DFT results

Q: What does DFT-r2SCAN give for Lu3SnO (Pm-3m) (remark: the magnetic order is undecided)?
A: The magnetization M is 0.1 μ_B/atom.

Q: What does DFT-r2SCAN give for CsYW2O8 (C2/c)?
A: The magnetization M is 0.0 μ_B/atom.

Q: What does DFT-r2SCAN give for Ba3Mo2O9 (R-3c)?
A: The magnetization M is 0.0 μ_B/atom.

Task: estimate the r²SCAN+rVV10 result for Cs2MnS2 (Ibam).
Answer: magnetization M 0.0 μ_B/atom

Task: estimate the DFT-PBEsol result for FeB-type YPt (Pnma).
Answer: magnetization M 0.0 μ_B/atom

Q: What does DFT-r2SCAN give for PbMg7Sb8F40 (P1)?
A: The magnetization M is 0.0 μ_B/atom.

Task: estimate the DFT-r2SCAN result for NaBaRhH6 (F-43m).
Answer: magnetization M 0.0 μ_B/atom

Q: What does DFT-r2SCAN give for Li4UO5 (I4/m)?
A: The magnetization M is 0.0 μ_B/atom.

Task: estimate the DFT-r2SCAN result for WCuGe24Si32P6 (P1).
Answer: magnetization M 0.0 μ_B/atom

Task: estimate the DFT-r2SCAN result for Pb8Zr5Ti3O24 (Pm).
Answer: magnetization M 0.0 μ_B/atom

Task: estimate the r²SCAN+rVV10 result for La2AlSb4 (P-4m2).
Answer: magnetization M 0.0 μ_B/atom

Task: estimate the r²SCAN+rVV10 result for AuSn2 (Pbca).
Answer: magnetization M 0.0 μ_B/atom

Q: What does r²SCANh give for Ag4MnIr3(SO4)8 (P-1)?
A: The magnetization M is 0.1 μ_B/atom.

Q: What does r²SCAN+rVV10 give for CuBi (Pmma)?
A: The magnetization M is 0.0 μ_B/atom.

Q: What does DFT-r2SCAN give for Hf3Zr6N (Cmc2_1)?
A: The magnetization M is 0.0 μ_B/atom.

Task: estimate the DFT-r2SCAN result for Zr3GeN (Cmcm).
Answer: magnetization M 0.0 μ_B/atom

Q: What does DFT-r2SCAN give for alpha-NiMoO4 (C2/m)?
A: The magnetization M is 0.0 μ_B/atom.

Task: estimate the r²SCAN+rVV10 result for (H3O)UVO6 (P21/c).
Answer: magnetization M 0.0 μ_B/atom

Q: What does DFT-r2SCAN give for WHg7As16 (P1) (remark: the magnetic order is undecided)?
A: The magnetization M is 0.1 μ_B/atom.

Task: estimate the r²SCAN+rVV10 result for Na8Si7O18 (R-3m).
Answer: magnetization M 0.0 μ_B/atom

Q: What does DFT-r2SCAN give for LaAsO3 (P21/m)?
A: The magnetization M is 0.0 μ_B/atom.

Task: estimate the DFT-r2SCAN result for CaGeN2 (R-3m).
Answer: magnetization M 0.0 μ_B/atom

Q: What does DFT-r2SCAN give for KZn4P3 (R-3m)?
A: The magnetization M is 0.0 μ_B/atom.

Task: estimate the r²SCAN+rVV10 result for HgPt2Se3 (P-3m1).
Answer: magnetization M 0.0 μ_B/atom

Q: What does HSEsol give for AgMgGaTe3 (P-4)?
A: The magnetization M is 0.0 μ_B/atom.

Q: What does DFT (LDA) give for Hf5N2 (C2/c)?
A: The magnetization M is 0.0 μ_B/atom.

Q: What does r²SCAN+rVV10 give for CsSmZnTe3 (Cmcm) (remark: 4f moments left out)?
A: The magnetization M is 0.0 μ_B/atom.

Task: estimate the DFT-r2SCAN result for Ta2ZnB (P63/mmc).
Answer: magnetization M 0.0 μ_B/atom

Q: What does DFT-HSE06 give for Sn2O3 (R-3)?
A: The magnetization M is 0.0 μ_B/atom.

Task: estimate the DFT-r2SCAN result for SnO2 (Pbcn).
Answer: magnetization M 0.0 μ_B/atom

Q: What does DFT-HSE06 give for Li2Mn(CO3)2 (Fdd2)?
A: The magnetization M is 0.0 μ_B/atom.

Q: What does r²SCAN+rVV10 give for Rb3Cu8Se6 (C2/m)?
A: The magnetization M is 0.0 μ_B/atom.